| Crystal | Symmetry | Functional | Energy below which phonons contribute half of the electrical resistivity at 77 K [meV] |
|---|---|---|---|
| C15 SrPd₂ | - | r2SCAN meta-GGA | 10 |
| MgTaRuRh | #216 | PBEsol with spin–orbit coupling | 20 |
| DyAu₂Si₂ | #139 | r2SCAN meta-GGA | 8.6 |
| YCo₂B₂ | #139 | r2SCAN meta-GGA | 19 |
| LaIrP | I41md | r2SCAN meta-GGA | 9.9 |
| Ta2Si | I4/mcm | r2SCAN meta-GGA | 14 |
| Hf₂V₃Ni | #166 | r2SCAN meta-GGA | 13 |
| Hf2Si | I4/mcm | r2SCAN meta-GGA | 15 |
| TaW₃ | #71 | r2SCAN meta-GGA | 19 |
| Cu₂PSe₄ | #121 | r2SCAN meta-GGA | 8.2 |
| YbCuAl | P-62m | r2SCAN meta-GGA | 10 |
| YIrSi3 | I4mm | r2SCAN meta-GGA | 15 |
| α-Zr₅Si₄ | - | r2SCAN meta-GGA | 17 |
| SrAu₂Al₅ | #71 | r2SCAN meta-GGA | 11 |
| Y₃HfN₄ | #65 | r2SCAN meta-GGA | 17 |
| Hf4AlAs | I422 | PBEsol with spin–orbit coupling | 12 |
| PdSbTe | #198 | r2SCAN meta-GGA | 10 |
| Ho₂Ni₂Pb | #65 | r2SCAN meta-GGA | 8.8 |
| SrMg₂Au | #63 | r2SCAN meta-GGA | 9.4 |
| TiCr₂ | #227 | r2SCAN meta-GGA | 26 |
| Zr₂TaNbGe₂ | #71 | r2SCAN meta-GGA | 16 |
| RhBe | Pm-3m | r2SCAN meta-GGA | 18 |
| Ti₇SiN₈ | #225 | r2SCAN meta-GGA | 22 |
| La₄Sb₃ | #220 | PBEsol with spin–orbit coupling | 9.2 |